Simulation summary

triclinic Sr5Bi3O12 [P-1, triclinic] by Meep, on r2SCAN => wire-grid PER at 248 nm 5.6 dB, wire grid polarizer transmission (248 nm) 75 %
BiAs [R3m] by Meep, on r2SCAN+D4 => wire-grid PER at 248 nm 15.9 dB, wire grid polarizer transmission (248 nm) 44 %
Ag6CuF12 [R-3] by Meep, on r2SCAN => wire-grid PER at 248 nm 3.0 dB, wire grid polarizer transmission (248 nm) 63 %
Nb4CN3 [R-3m] by Meep, on r2SCAN => wire-grid PER at 248 nm 50.0 dB, wire grid polarizer transmission (248 nm) 42 %